DFT results

CuInP2S6-type monolayer of CuInP2S6 in its polar form, the polar form is taken with its dipole pointing up, doped by two symmetric gates, carriers at 300 K, atoms held fixed, steps are vacuum above minus below, each extrapolated to the plane midway between the outermost atoms
functional: PBEsol
remark: not checked against measurements
Δφ (10×10¹³ holes/cm²): 466.7 mV
Δφ (3×10¹³ holes/cm²): 451.1 mV
Δφ (1×10¹³ holes/cm²): 433.4 mV
potential step ΔV at zero doping: 416.0 mV
electrostatic potential step at ne = 1×10¹³ cm⁻²: 407.7 mV
electrostatic potential step at ne = 3×10¹³ cm⁻²: 391.4 mV

α-In2Se3-type monolayer of Ga2S3 in its polar form, the polar form is taken with its fourfold metal below and sixfold above, doped by two symmetric gates, carriers at 300 K, atoms held fixed, steps are vacuum above minus below, each extrapolated to the plane midway between the outermost atoms
functional: PBEsol with spin-orbit coupling
remark: not checked against measurements
Δφ (10×10¹³ holes/cm²): -1223.6 mV
Δφ (3×10¹³ holes/cm²): -1404.0 mV
Δφ (1×10¹³ holes/cm²): -1453.4 mV
potential step ΔV at zero doping: -1477.7 mV
electrostatic potential step at ne = 1×10¹³ cm⁻²: -1471.8 mV
electrostatic potential step at ne = 3×10¹³ cm⁻²: -1461.8 mV